DFT results

O3 adsorbed on Ge(110)-(1×1)-H with monolayer H termination of the top Ge atoms (intact molecule, surface coverage 0.74 nm^-2) was studied in r²SCAN+rVV10 (remark: the gap nearly closes, so it's sensitive to the cell and method; at best metastable, as a reacted form is lower in r2SCAN+rVV10), where its shortest nonbonded distance from adsorbate O to surface Ge equals 2.89 Å and its largest change in O-O bond length on adsorption equals 0.029 Å.